Simulation summary

inward diffusion of N at the Rh(111) surface, the most weakly bound atom of an adsorbed layer of 5.3 N atoms/nm² (3 per cell), with the others left on the surface, from its most stable site up to 2.15 Å deep to that 2.15 to 4.3 Å deep by RPBE + harmonic transition-state theory on rescaled rev-vdW-DF2 geometries and vibrations (remark: not checked against measurements) -> log10 of the rate constant in s⁻¹ (200 °C) -7.1, log10 of the rate constant in s⁻¹ (300 °C) -3.6, log10 of the rate constant in s⁻¹ (400 °C) -1.1